Q: What does HSE06 ΔSCF on r2SCAN+rVV10 geometries give for a surface Zn atom (bonded to 3 O, and to N of the adsorbate; 1.2 Å below the adsorbate-free surface's top heavy atom) beside reacted Ti(NMe2)4 (split into C6H18N3Ti (on O and Zn) and C2H6N (on Ga)) on bare, unpassivated amorphous InGaZnO4 (adsorbed at a surface density of 0.86 × 10¹⁴ per cm²) (remark: its lab check passed, but had no case like this; one small patch, and a learned potential made the glass; other products may be lower)?
A: The EB(Zn 2p3/2) − EB(substrate Zn 2p3/2) is 0.31 eV.